Within r2SCAN, orthorhombic Rb3AuGe4 (space group Pmmn) (temperature: 300) is found to have a lattice thermal conductivity in its best direction at 300 K by the Boltzmann equation in r2SCAN of 0.80 W/(m K), a mean lattice thermal conductivity with one isotope of each element at 300 K by the Boltzmann equation in r2SCAN of 0.54 W/(m K), a share of the heat-carrying phonons' scattering that is by four-phonon collisions at 300 K by the Boltzmann equation in r2SCAN of 16.0 %, a free path beyond which half of the heat is carried at 300 K by the Boltzmann equation in r2SCAN of 14.3 nm, a lattice thermal conductivity along a at 300 K by the Boltzmann equation in r2SCAN of 0.44 W/(m K) and a lattice thermal conductivity along b at 300 K by the Boltzmann equation in r2SCAN of 0.36 W/(m K).